PBEsol gives rhombohedral NaIBr$_6$ (R-3, No. 148) (remark: doubtful) a harmonic mean of the directional hole effective masses of 2.293 mₑ.
BEEF-vdW gives BiIn2LaTe6 (Cm) (remark: doubtful) a harmonic mean of the directional hole effective masses of 0.459 mₑ.
vdW-DF3-opt2 predicts that Cd2YBiO6 (R3) has a harmonic mean of the directional hole effective masses of 3.342 mₑ.
PBEsol gives LiIrSe2 (R-3m) a harmonic mean of the directional hole effective masses of 0.958 mₑ, a G$_{VRH}$ of 26.08 GPa, a Hill Young's modulus E$_H$ of 68.42 GPa, an elastic tensor component C$_{11}$ of 152.4 GPa and an elastic tensor component C$_{12}$ of 60.75 GPa.